Computed values

DFT (r2SCAN) predicts that a Ga atom (bonded to 4 O; 3.79 Å from the defect) at an O vacancy (charge 0; the missing O was bonded to 1 In, 1 Ga and 2 Zn; nearest metals Ga at 1.6 Å, Zn at 1.7 Å, In at 2.4 Å, Zn at 2.6 Å and Zn at 3.3 Å) in amorphous In-Ga-Zn oxide (In:Ga:Zn = 1:1:4) (remark: such values missed their lab check; a learned potential made the glass) has a quadrupole coupling C_Q of ⁷¹Ga of 11.1 MHz and a field-gradient asymmetry η of 0.44.

DFT (r2SCAN) predicts that CsCl-type ScPd (remark: not checked against measurements) has a share of the Fermi surface area (open sheets) of 82 % and a share of the Fermi surface area (closed electron pockets) of 18 %.

RPBE on r2SCAN geometries gives a knocked-on silicon atom in Si3N4 (β-Si3N4 structure, bonded to 4 N, 182-atom cell at 0 K, kicked along [0.18 -0.36 0.18 -1], 49° from pointing at a bonded neighbour, on a line that passes 0.8 Å from the Si atom 4.1 Å ahead, one trajectory after a recoil of 67.5 eV) (remark: not checked against measurements) a potential energy over the perfect crystal's (at the trajectory's highest frame) of 46.22 eV.

RPBE on r2SCAN geometries predicts that Ni_i migration in WSi2 (space group I4/mmm) (remark: not checked against measurements; may not be converged with the cell's size; a lower path may be missing) has a solution energy at the highest saddle (against bulk Ni) of 5.43 eV.

a collision-limit estimate on CCSD(T)//PBE0-D3(BJ) gives the gas-phase reaction Sb(NEtMe)3 → Sb(NEtMe)2 + NEtMe (remark: not checked against measurements) a log10 of an upper bound on the high-pressure rate constant in s⁻¹ (200 °C) of -5.0, a log10 of an upper bound on the high-pressure rate constant in s⁻¹ (300 °C) of -0.5 and a log10 of an upper bound on the high-pressure rate constant in s⁻¹ (400 °C) of 2.7.

HSE06+D3(BJ)//r2SCAN+rVV10 gives a 4-atom titanium nucleus on the surface of monolayer MoS2 (non-reacted adsorption configuration) (remark: the same calculation in r2SCAN+rVV10 missed its lab check; rests on an intact structure that is metastable against reacting with the surface) an energy of the heaped or upright form less the flat-lying form of 0.48 eV.

r2SCAN with a full core hole predicts that an O atom (of a hydroxyl; neighbours Ga at 2.00 Å (which has 4 O), Zn at 2.04 Å (4 O), Zn at 2.10 Å (4 O); H at 0.983 Å; 0.98 Å from the defect) at interstitial H (charge +1; as a hydroxyl; nearest metals Ga at 2.4 Å, Zn at 2.4 Å, Zn at 2.6 Å, Zn at 2.9 Å and Zn at 3.2 Å) in a-InGaZnO4 cooled at a rate of 270 × 10¹² K/s (spectral broadening 1 eV, measured ZnO peak used as the energy calibration standard) (remark: not checked against measurements; a learned potential made the glass) has a peak cross-section of the O K-edge absorption (the only peak) of 1.66 Mb.

r2SCAN+rVV10 predicts that the ligand transfer F* + HBr → Br* + HF, which hands Br to a top Zn atom (originally bonded to 4 F and 1 O) on fluorinated (10-10) facet of wurtzite-phase ZnO carrying 11.9 F per square nanometre (A = 1.34 nm² per surface cell) (remark: the surface is metastable, as it has a lower form) has a zero-point correction to the adsorption energy before reaction of 0.05 eV and a zero-point correction to the reaction energy (from the separated reactants to the separated products) of 0.05 eV.

B2GP-PLYP-D3(BJ)//ωB97X-D3(BJ) gives the BaCl + Cl⁻ channel of DEA to gaseous BaCl2 (remark: not checked against measurements) a thermochemical threshold energy at 0 K of 1.35 eV.

r2SCAN+rVV10//rev-vdW-DF2 gives decomposition of adsorbed CH3C(C)CO to adsorbed CH3CC and adsorbed CO on the Ru(0001) surface (remark: not checked against measurements) a reaction energy (each species adsorbed separately) of -0.52 eV.

transition-state theory on HSE06-D3(BJ)//r2SCAN+rVV10 gives the reaction O-H* + Hf(NMe2)4 → O-Hf(NMe2)3* + HNMe2 (Hf(NMe2)4 = tetrakis(dimethylamido)hafnium) at a full inhibitor layer of aniline (bound by aniline + OH* → C6H6N* + H2O; 2.7 per nm²) on amorphous TiO2 with 4.1×10¹⁴ OH/cm² (at a gas pressure of 10 Pa, in a 1.46 nm² simulation cell) (remark: not checked against measurements; a surface atom is drawn up, over an unknown barrier; one patch of a glass that a learned potential made; with estimated vibrations) a log10 of the net rate per site in s⁻¹, ignoring competing reactions (150 °C) of -1.0, a log10 of the net rate per site in s⁻¹, ignoring competing reactions (250 °C) of 2.5 and a log10 of the net rate per site in s⁻¹, ignoring competing reactions (350 °C) of 2.6.

DFT (r2SCAN) predicts that an O atom (bonded to 1 In, 1 Ga and 1 Zn at 1.80 to 2.13 Å) in amorphous indium gallium zinc oxide with an atomic ratio of In:Ga:Zn = 2:2:1 (pristine, quenched model 6) (remark: such values missed their lab check; a learned potential made the glass) has a quadrupole coupling C_Q of ¹⁷O of 5.06 MHz and a field-gradient asymmetry η of 0.28.

r2SCAN+rVV10 gives SiMe2(NMe2)2 adsorbed on bare Ni(111) (associative (non-dissociative) adsorption at 1.20 nm⁻²) a shortest bond from adsorbate N to surface Ni of 2.18 Å, a largest change in Si-N bond length on adsorption of 0.064 Å, a largest change in C-N bond length on adsorption of 0.038 Å and a largest change in Si-C bond length on adsorption of -0.017 Å.

LAK gives Chevrel-phase YMo6Se8 (r²SCAN geometry) a ballistic conductance per area (across the (0001) plane) of 0.226 ×10¹⁵ S/m², a ballistic conductance per area (across the (10-10) plane) of 0.0894 ×10¹⁵ S/m², a ballistic conductance per area (across the (11-20) plane) of 0.0903 ×10¹⁵ S/m² and a ballistic conductance per area (across the (10-11) plane) of 0.146 ×10¹⁵ S/m².

LDA on r2SCAN+rVV10 geometries gives Y on the Hf sublattice paired with a missing O atom at the 180° ferroelectric domain wall on (100) in polar orthorhombic (Pca2₁) Hf0.5Zr0.5O2 (unchanged tetragonal pattern, no offset of the polar layers, alternating (001) cation layers, defect complex of charge +1 at (0, 0, 0) and (0.25, -0.25, 0.25) in the nonpolar parent's unit cell, 3-coordinated O site, one complex per 51 Å² of domain wall) (remark: not checked against measurements; the defect changes its form as the wall passes; a layer can be half reversed, so the wall's places are only nominal; the wall slides freely from some places; the fixed cell favours places midway through a step; the wall is held partway through a step, so it depends on the defects' spacing; uncorrected for its images' field, which can attract the wall) a binding energy to the wall (positive if they attract) of 0.583 eV.

ωB97M-V//ωB97X-D3(BJ) gives the pre-reaction complex of the gas-phase insertion NbF5 + SiF2 → Nb(SiF3)F4 (spin multiplicity 1) (remark: not checked against measurements) an enthalpy at 298 K relative to the separated reactants of -54.2 kJ/mol.

CCSD(T)//ωB97X-D3(BJ) gives the gas-phase dissociative electron attachment e⁻ + IrHCl2 → IrCl2 + H⁻ (remark: not checked against measurements) a thermochemical threshold energy at 0 K of 2.02 eV.

HSE06-D3(BJ)//r2SCAN+rVV10 gives the etch step (*O)3SiF + HF(g) → (*O)2SiF2 + *OH (HF breaking the Si-O back bond, with a neighbouring group of the surface as the proton's relay) on SiO2 (amorphous, free surface OH: 1.4 nm⁻²) (1.45 nm² slab cell, reaction at the Si with starting bonds of 1.58 Å to F and 1.62, 1.64 and 1.66 Å to O, of which the 1.62 Å one is cleaved) (remark: one patch of a glass that a learned potential made; one site of one small amorphous model; the surface is metastable, as it has a lower form) a calculated gap of the thin slab with its surface states (before the step) of 6.88 eV, a highest occupied level of the slab (before the step, relative to vacuum) of -8.99 eV, a lowest unoccupied level of the slab (before the step, relative to vacuum) of -2.11 eV and a calculated gap of the thin slab with its surface states (with the products adsorbed) of 6.83 eV.

B2GP-PLYP-D3(BJ)//ωB97X-D3(BJ) gives dissociative electron attachment to gas-phase WO(OH) forming OH⁻ and WO (remark: not checked against measurements; a ground state's spin is unsure) a thermochemical threshold energy at 0 K of 3.08 eV.

DFT (r2SCAN) predicts that Ta-site Ru in amorphous Ni50Ta50 (avg. over sites) (remark: not checked against measurements; a learned potential made the glass; only 2 sites gave a value; sites were chosen for an easy hop of the host's atom) has a binding energy to a neighbouring Ta vacancy (positive if they attract) of -0.55 eV and a barrier to hop into a neighbouring Ta vacancy of 0.71 eV.

r2SCAN-D4//ωB97X-D3(BJ) gives dissociative ionization of gaseous Ru(OAc)2 by electron impact to give Ru(OAc), rearranged OAc⁺ and 2 outgoing electrons (remark: not checked against measurements) a thermochemical threshold energy at 0 K of 12.49 eV.

HSE06-D3//r2SCAN+rVV10 gives trisilylamine adsorbed on fluorinated β-Ga2O3(010), with 2.9 terminal F and 8.7 bridging F per nm² (associative (non-dissociative) adsorption at 0.73 nm⁻²) (remark: not checked against measurements; the surface is metastable, as it has a lower form; at best metastable, as a reacted form is lower in r2SCAN+rVV10) an adsorption energy (negative if bound) of -1.30 eV.

ωB97X-D3(BJ) gives the prereaction complex for the ligand exchange IrF6(g) + TiCl4(g) → IrClF5(g) + TiCl3F(g) (quartet state) an entropy at 298 K and 1 bar relative to the separated reactants of -139.1 J/(mol K), a F-Ti distance (additional bond between the two reactants) of 2.12 Å, a F-Ti Mayer bond order (additional bond between the two reactants) of 0.36, a total Hirshfeld charge on the first reactant's atoms of -0.22 e and a net spin population on the first reactant's atoms of 2.00.

r2SCAN+rVV10//rev-vdW-DF2 predicts that the (310) surface of CoSi (space group P213) (outer planes as cut: Si/Co/Co/Si at depths of 0.0/0.1/0.2/0.3 Å) (remark: not checked against measurements) has a surface energy of 2.42 J/m2.